DFT results

According to PBEsol (partly with r²SCAN force constants) + T-matrix and Boltzmann transport, the point defect Al$_{Ga}$ in corundum-type Ga$_{2}$O$_{3}$ (neutral, 1e20 defects/cm³, averaged over directions) (remark: the same calculation in r2SCAN missed its lab check) has a 200 K lattice thermal conductivity of 25.1 W/mK, a 400 K lattice thermal conductivity of 10.7 W/mK and a 600 K lattice thermal conductivity of 6.97 W/mK.
At the r²SCAN+rVV10 + transition-state theory with a kT/h prefactor level, near-interfacial V_O in an amorphous Al$_{2}$O$_{3}$/In$_{3}$GaZn$_{2}$O$_{8}$ bilayer, both layers amorphous (6.7 Å into the amorphous In3GaZn2O8 from interface 2, total charge 0, reaction: the O vacancy + H2 → 2 H on its cations) (remark: one path at one site in one model; an end point may not be fully relaxed; more than one step, with one saddle converged; not checked against measurements) shows a log10 of the ZPE-corrected reverse rate constant in s⁻¹ at 125 °C of 4.5 and a log10 of the ZPE-corrected reverse rate constant in s⁻¹ at 400 °C of 8.2.
According to optB88-vdW//rev-vdW-DF2, the surface reaction CH$_{2}$NHCHC_ads → CHNHCHC_ads + H_ads on single-crystal Ni(111) (remark: not checked against measurements) has a reaction energy relative to isolated adsorbed species, without coadsorbate interactions of -0.16 eV.
According to ωB97M-V//PBE0-D3(BJ), the gas-phase reaction TiCl(NH2)3 → TiCl(NH2)2 + NH2 (remark: not checked against measurements) has an enthalpy of bond dissociation at 298 K of 336.1 kJ mol⁻¹, a ΔG (298 K, 1 bar) of 285 kJ mol⁻¹, a ΔG (500 K, 1 bar) of 251 kJ mol⁻¹ and a ΔG (700 K, 1 bar) of 218 kJ mol⁻¹.